First-principles data

formula; system; theory; remark; change in adsorption energy from the clean surface (positive if weaker) [eV]
NH₃ adsorbed on ethylbenzene-precovered Mo(110) (1.1 PhEt/nm²); 1.75 nm² cell, PhEt: ethylbenzene; r2SCAN+rVV10//rev-vdW-DF2; "the same calculation in rev-vdW-DF2 missed its lab check on clean surfaces; the clean surface's cell may differ in width"; 0.12
PF3 adsorbed on Al-terminated RuAl(100) precovered with 7.4 Al per nm²; 1.07 nm² cell; r2SCAN+rVV10//rev-vdW-DF2; "the same calculation in rev-vdW-DF2 missed its lab check on clean surfaces; an adsorbate has partly split; an adsorbed state may be short-lived"; 0.85
Rh(acac)(CO)2 adsorbed on Rh(111) precovered with 10.2 O per nm²; 1.57 nm² cell, acac: acetylacetonate; RPBE//rev-vdW-DF2; "the same calculation in rev-vdW-DF2 missed its lab check on clean surfaces; it binds differently on the clean surface"; 1.25
Ni(CO)₄/NiAl(110) adsorption system (Al/Ni-terminated, 3.2 CH₃/nm² preadsorbed); 0.94 nm² cell; rev-vdW-DF2; "this method missed its lab check on clean surfaces; it may split as it lands; it binds differently on the clean surface"; -1.30
atomic H adsorbed on Ru(0001) precovered with 1.3 chd per nm²; 1.59 nm² cell, chd: 1,3-cyclohexadiene; RPBE//rev-vdW-DF2; "the same calculation in rev-vdW-DF2 missed its lab check on clean surfaces; the search may have missed a lower arrangement of the layer; the clean surface's cell may differ in width"; 0.02
OH adsorbed on a (111) iridium surface already carrying 1.9 ethylcyclopentadienyl ligands per square nanometer; 1.61 nm² cell; RPBE//rev-vdW-DF2; "the same calculation in rev-vdW-DF2 missed its lab check on clean surfaces; the clean surface's cell may differ in width"; 0.10
Si₂H₆ on Ni/Si-terminated NiSi(111) with 2.6 preadsorbed Si atoms per nm²; 1.16 nm² cell; RPBE//rev-vdW-DF2; "the same calculation in rev-vdW-DF2 missed its lab check on clean surfaces; an adsorbed state may be short-lived; it binds differently on the clean surface"; -0.15
atomic C adsorbed on Si-terminated C54-TiSi2(111) precovered with 13.2 Si per nm²; 1.36 nm² cell; RPBE//rev-vdW-DF2; "the same calculation in rev-vdW-DF2 missed its lab check on clean surfaces; the surface itself rearranges; the search may have missed a lower arrangement of the layer"; -0.03
SiH3 adsorbed on Si-terminated NiSi2(111) precovered with 3.3 acac per nm²; 1.54 nm² cell, acac: acetylacetonate; r2SCAN+rVV10//rev-vdW-DF2; "the same calculation in rev-vdW-DF2 missed its lab check on clean surfaces; the clean surface's cell may differ in width"; 0.26
Cu(hfac)2 adsorbed on Al-terminated θ-CuAl2(001) precovered with 1.1 hfac per nm²; 1.83 nm² cell, hfac: hexafluoroacetylacetonate; rev-vdW-DF2; "this method missed its lab check on clean surfaces; the surface itself rearranges; the layer rearranges into a higher form than its reference, and a lower one may exist; it may split as it lands"; 0.50
cyclo[CCHCHCHCH] adsorbed on Si-terminated CoSi2(111) precovered with 2.0 Co(Cp) per nm²; 1.49 nm² cell; optB88-vdW//rev-vdW-DF2; "the same calculation in rev-vdW-DF2 missed its lab check on clean surfaces; the clean surface's cell may differ in width"; 0.01
acac adsorbed on Co/Si-terminated CoSi(100) precovered with 15.4 Si per nm²; 1.56 nm² cell, acac: acetylacetonate; r2SCAN+rVV10//rev-vdW-DF2; "the same calculation in rev-vdW-DF2 missed its lab check on clean surfaces; the surface itself rearranges; an adsorbed state may be short-lived; the layer is metastable; the slab's lower magnetic state isn't used; the clean surface's cell may differ in width"; 0.26